crystal  space group  case  method  remark  base-10 logarithm of the mass-action constant for pair formation at 100 °C (dilute solution, concentrations per host atom)  base-10 logarithm of the mass-action constant for pair formation at 400 °C (dilute solution, concentrations per host atom)
Mo  Im-3m  Ti-B pair (Ti on Mo's site and interstitial B), 108-site supercell  r²SCAN  not checked against measurements; the interaction reaches far, so further shells and periodic images may matter; only an order of magnitude, with no vibrational entropy  2.2  1.7